First-principles data

We ran r2SCAN+D3(BJ)-ATM on elemental sodium [#229] (-1.5% (111) biaxial strain) (remark: doubtful: the k-mesh, or the interpolation on it, may be too coarse) and found that its strain energy Es is 0.717 meV/atom.
We ran GGA-PBEsol on c-trizirconium tetranitride (-0.5% (110) biaxial strain) and found that its strain energy Es is 0.822 meV/atom and its mean in-plane stress (negative in compression) is -2.485 GPa.
We ran rVV10 on h-boron nitride [#194] (shear strain of +1.2% between the [11-20] and [0001] directions) and found that its strain energy Es is 0.031 meV/atom and its stress in shear is 0.058 GPa.
We ran PET-OMat-S+D3(BJ) (machine-learned potential) on fluorite-type SrCl2 [Fm-3m] (+2.4% biaxial strain in the (111) plane) and found that its strain energy Es is 4.447 meV/atom and its mean in-plane stress (negative in compression) is 0.968 GPa.
When zinc aluminate spinel [#227] (-2.25% axial strain in the [110] direction) is calculated with mBEEF, the strain energy Es is 4.699 meV/atom and the uniaxial stress σ (positive in tension) is -6.838 GPa.
We ran AM05 on ZrSiC2 [P3m1] (+1.2% biaxial strain in the (0001) plane) and found that its strain energy Es is 2.225 meV/atom and its mean in-plane stress (negative in compression) is 2.335 GPa.
We ran GGA-PBEsol on Sn3Ge8Pb [#156] (under biaxial strain of -2.25% in the (11-20) plane, other dimensions fixed) and found that its strain energy Es is 10.85 meV/atom and its mean in-plane stress (negative in compression) is -3.087 GPa.
When B19 TiPt [#51] (+2% (001) biaxial strain) is calculated with EAM (force field), the strain energy Es is 7.782 meV/atom and the mean in-plane stress (negative in compression) is 3.747 GPa.
When zinc-blende BeS [F-43m] (-1% biaxial strain in the (111) plane) is calculated with GGA-PBEsol, the strain energy Es is 2.143 meV/atom and the mean in-plane stress (negative in compression) is -2.405 GPa.
When CdHfN2 [#166] (-1.6% (0001) biaxial strain) is calculated with WC, the strain energy Es is 9.201 meV/atom and the mean in-plane stress (negative in compression) is -7.526 GPa.
When KAgF2 [P63/mmc] (+3% biaxial strain in the (11-20) plane) is calculated with r²SCAN, the strain energy Es is 5.539 meV/atom and the mean in-plane stress (negative in compression) is 1.861 GPa.
We ran PET-MAD-S 1.6 (machine-learned potential) on CaAuAs [P-6m2] (+4.5% uniaxial strain along [1-100]) and found that its strain energy Es is 10.71 meV/atom and its uniaxial stress σ (positive in tension) is 3.197 GPa.
When chalcopyrite-type CuPN2 (-3.6% axial strain along [001] at fixed cross-section) is calculated with r²SCAN, the strain energy Es is 14.17 meV/atom and the uniaxial stress σ (positive in tension) is -13.35 GPa.
We ran vdW-DF3-opt2 on ordered Ga0.75Al0.25N [#156] (-1.2% (0001) biaxial strain) and found that its strain energy Es is 4.553 meV/atom and its mean in-plane stress (negative in compression) is -5.349 GPa.
We ran r2SCAN+SOC on TaRu5Si4 [#123] (under biaxial strain of +1.5% in the (110) plane, other dimensions fixed) (remark: doubtful) and found that its strain energy Es is 10.69 meV/atom.
When NiCu4 [#87] (+1.2% (001) biaxial strain) is calculated with EAM (force field), the strain energy Es is 1.359 meV/atom and the mean in-plane stress (negative in compression) is 1.483 GPa.
When half-Heusler TiPtGe (+0.75% axial strain in the [110] direction) is calculated with PET-OMAD-S (machine-learned potential), the strain energy Es is 0.519 meV/atom and the uniaxial stress σ (positive in tension) is 1.271 GPa.
When CdMgSSe [#160] (under biaxial strain of +1.5% in the (0001) plane, other dimensions fixed) is calculated with PET-OMat-S+D3(BJ) (machine-learned potential), the strain energy Es is 4.247 meV/atom and the mean in-plane stress (negative in compression) is 1.732 GPa.
When Ga3AlPAs3 [#25] (+1% (001) biaxial strain) is calculated with mBEEF (remark: doubtful: the cell may not be fully relaxed), the strain energy Es is 2.960 meV/atom and the mean in-plane stress (negative in compression) is 1.801 GPa.
We ran GGA-PBEsol on MgCd2Se3 [#36] (+1% (001) biaxial strain) and found that its strain energy Es is 1.335 meV/atom and its mean in-plane stress (negative in compression) is 0.775 GPa.
When AgHg2InS4 [#121] (+3% axial strain in the [001] direction) is calculated with r²SCAN, the strain energy Es is 1.718 meV/atom and the uniaxial stress σ (positive in tension) is 0.751 GPa.
When Ga2BP3 [#156] (+2.4% axial strain along [0001] at fixed cross-section) is calculated with r²SCAN, the strain energy Es is 7.493 meV/atom and the uniaxial stress σ (positive in tension) is 5.671 GPa.
We ran MACE-MPA-0 (machine-learned potential) on BaSrCa2P2O [#107] (+1% axial strain in the [001] direction) and found that its strain energy Es is 0.696 meV/atom and its uniaxial stress σ (positive in tension) is 0.874 GPa.
When HfZr2SiC4 [P3m1] (-1.5% biaxial strain in the (11-20) plane) is calculated with GGA-PBEsol, the strain energy Es is 4.990 meV/atom and the mean in-plane stress (negative in compression) is -3.530 GPa.